Q: What does r²SCAN give for an Au3Ag2Sn2(001) slab in #12 (12.7 Å film) (remark: doubtful: it includes the strain energy of another functional's geometry)?
A: The surface energy is 0.71 J/m2.

Q: What does r2SCAN+D3(BJ) give for TaMo2Se4S2 in #8?
A: The volume is 20.0 Å³/atom.

Task: estimate the rev-vdW-DF2 result for a freestanding sheet of Pd5SnTe2.
Answer: work function 4.35 eV

Q: What does PBEsol give for C substituting for N (site 4 of 4) in YSc4GaN6 in P2/m (1 in 12)?
A: The substitution energy is 4.07 eV.